DFT results

compound & space group & system & functional & result \\
\hline
Ba2SrMgTe4 & P2/m & - & PET-OMat-S (machine-learned potential) & VRH shear modulus G 16.86 GPa; Young's modulus E in the Hill approximation 43.17 GPa; Poisson's ratio from the Hill-averaged bulk and shear moduli 0.280; polycrystalline longitudinal elastic wave velocity vl 3.368 km s⁻¹; shear sound speed (polycrystalline) 1.861 km s⁻¹; θD^el 183.2 K \\
LaRhNiSnSb & P4/nmm & -3% biaxial strain in the (100) plane & PBEsol+DMFT & long-time d-shell moment in the paramagnet (maximum over sites) 0.155 μ_B; maximum short-time (τ = 0) d-shell moment 1.171 μ_B; quasiparticle mass renormalization 1.159 \\
Cs2UO2Cl4 & C2/m & +2.25% biaxial strain in the (001) plane, other dimensions held & r2SCAN+D4 & ε(0) 6.4 \\
SrBiFeSnO6 & R3 & on the lattice of SrBiFeTiO6 & TASK & magnetization M 0.50 μB/atom \\
Nb8Ni3Pd & C2/m & - & MACE-MPA-0 (machine-learned potential) & formation energy per atom -0.11 eV atom⁻¹ \\
ordered MnClBr0.5I0.5 & R3m & +1% uniaxial strain along [0001] & rev-vdW-DF2 & average volume per atom 26.2 Å3/atom \\
CrInTe4 & P2/m & - & DFT (PBEsol) & shortest bond length from Te to its first coordination sphere 2.628 Å; largest Te–ligand distance in the first coordination shell 3.084 Å \\
Mn2Rh3Ge & P-3m1 & at 6 GPa & rVV10 & theoretical band gap 0.00 eV \\